| formula | system | theory | remark | shortest edge of the pseudocubic cell [Å] | middle edge of the pseudocubic cell [Å] | longest edge of the pseudocubic cell [Å] |
|---|---|---|---|---|---|---|
| monoclinic ZrO2, space group P21/c, with Ca on 6.25% and W on 6.25% of cation sites | fully relaxed Zr28Ca2W2O64 supercell, one special quasi-random structure | HSE06 | not checked against measurements | 5.155 | 5.198 | 5.329 |
| tetragonal (P42/nmc) Hf0.5Zr0.5O2 with Al on 12.5% of the cation sites, Ce on 6.25% of the cation sites and compensating vacancies on 3.12% of the O sites | stress-free, one quasi-random Hf13Zr13Al4Ce2O62 cell | r2SCAN+rVV10 | not checked against measurements; the tetragonal cell is distorted, and is tetragonal only on average | 5.069 | 5.075 | 5.202 |
| monoclinic P21/c HfO2 doped with 9.38% Si on the cation sites | fully relaxed Hf29Si3O64 supercell, one special quasi-random structure | LDA | not checked against measurements; the monoclinic phase is strongly distorted | 5.010 | 5.045 | 5.265 |
| monoclinic ZrO2, space group P21/c, with Ga on 6.25% and Nb on 6.25% of cation sites | fully relaxed Zr28Ga2Nb2O64 supercell, one special quasi-random structure | r2SCAN | not checked against measurements | 5.130 | 5.172 | 5.342 |